Simulation summary

* K2Mo3O10 (Pnma): r2SCAN theoretical density 3.88 g/cm3, energy above the lowest-energy combination of other phases 20 meV/atom, atomisation energy per atom 5.33 eV per atom [experiment: K2Mo3O10 (C2/c): density 3.64 g/cm³ (single crystal, X-ray density, X-ray diffraction)]
* RhLaPO (P4/nmm): r2SCAN theoretical density 6.87 g/cm3, energy above the lowest-energy combination of other phases -81 meV/atom, atomisation energy per atom 6.16 eV per atom, DOS(EF) 0.31 per eV per atom
* Ga9K7S16 (P1): r2SCAN+rVV10 theoretical density 3.02 g/cm3, energy above the lowest-energy combination of other phases 30 meV/atom, atomisation energy per atom 3.75 eV per atom
* Au2Ir3B2 (P63/mmc): r2SCAN theoretical density 17.88 g/cm3, energy above the lowest-energy combination of other phases 78 meV/atom, atomisation energy per atom 5.90 eV per atom, DOS(EF) 0.44 per eV per atom
* Zr2CBi2 (P-3m1): r2SCAN theoretical density 8.75 g/cm3, energy above the lowest-energy combination of other phases 0 meV/atom, atomisation energy per atom 5.36 eV per atom, DOS(EF) 0.33 per eV per atom
* Os5W2SiB2 (P4/mbm): r2SCAN theoretical density 18.30 g/cm3, energy above the lowest-energy combination of other phases -13 meV/atom, atomisation energy per atom 7.60 eV per atom, DOS(EF) 0.38 per eV per atom
* pyrochlore Ti2La2O7 (Fd-3m): r2SCAN+U theoretical density 5.68 g/cm3, energy above the lowest-energy combination of other phases 53 meV/atom [experiment: Ti2La2O7 (P21): density 5.6 g/cm³]
* Al4Sb3As (Pmn21): r2SCAN+rVV10 theoretical density 4.15 g/cm3, energy above the lowest-energy combination of other phases 19 meV/atom, atomisation energy per atom 3.61 eV per atom
* Pt2Be (P-3m1): r2SCAN+rVV10 theoretical density 16.96 g/cm3, energy above the lowest-energy combination of other phases 75 meV/atom, atomisation energy per atom 5.88 eV per atom, DOS(EF) 0.33 per eV per atom
* NaHoSe2 (R-3m): r2SCAN+rVV10 theoretical density 5.80 g/cm3, energy above the lowest-energy combination of other phases -154 meV/atom
* Cu2HgSnS4 (I-42m): r2SCAN+rVV10 theoretical density 5.67 g/cm3, energy above the lowest-energy combination of other phases 10 meV/atom, atomisation energy per atom 3.48 eV per atom, DOS(EF) 0.00 per eV per atom [experiment: density 5.56 g/cm³ (tetragonal, experimental density)]
* Cu2CaO2 (I41/amd): r2SCAN theoretical density 5.07 g/cm3, energy above the lowest-energy combination of other phases 71 meV/atom, atomisation energy per atom 4.65 eV per atom
* Ti6Fe6Zn11O32 (R-3m): r2SCAN+U theoretical density 5.14 g/cm3, energy above the lowest-energy combination of other phases 24 meV/atom
* Ti3FeMg2N6 (Pmma): r2SCAN theoretical density 4.08 g/cm3, atomisation energy per atom 5.58 eV per atom, DOS(EF) 0.098 per eV per atom
* Ga17In18MnAs35Se (Pm): r2SCAN+rVV10 theoretical density 5.47 g/cm3, energy above the lowest-energy combination of other phases 35 meV/atom
* Mg8YSr2NaN8 (C2/m): r2SCAN theoretical density 3.62 g/cm3, energy above the lowest-energy combination of other phases 68 meV/atom, atomisation energy per atom 3.92 eV per atom
* W3C2 (P31m): r2SCAN theoretical density 16.32 g/cm3, energy above the lowest-energy combination of other phases 177 meV/atom, atomisation energy per atom 7.79 eV per atom, DOS(EF) 0.35 per eV per atom
* Al2CuSiO6 (P1): r2SCAN+U theoretical density 4.67 g/cm3, energy above the lowest-energy combination of other phases 123 meV/atom
* Ti4Ge3Si (P21/m): r2SCAN theoretical density 5.81 g/cm3, energy above the lowest-energy combination of other phases 32 meV/atom, atomisation energy per atom 5.04 eV per atom, DOS(EF) 0.22 per eV per atom
* Li11AgF12 (Pmmm): r2SCAN theoretical density 3.26 g/cm3, energy above the lowest-energy combination of other phases 47 meV/atom, atomisation energy per atom 4.24 eV per atom
* NbAcO4 (Pnma): r2SCAN+rVV10 theoretical density 7.41 g/cm3, atomisation energy per atom 7.12 eV per atom
* Cs3BAs2 (C2/c): r2SCAN+rVV10 theoretical density 4.04 g/cm3, energy above the lowest-energy combination of other phases -53 meV/atom, atomisation energy per atom 3.01 eV per atom [experiment: Cs3BAs2 (monoclinic): density 3.929 g/cm³ (single crystal, X-ray density)]
* Mo4N3 (I4/mmm): PBEsol theoretical density 9.40 g/cm3, energy above the lowest-energy combination of other phases 202 meV/atom, DOS(EF) 0.96 per eV per atom
* SnCdCu2SeS3 (Cm): r2SCAN theoretical density 5.04 g/cm3, energy above the lowest-energy combination of other phases 18 meV/atom, atomisation energy per atom 3.43 eV per atom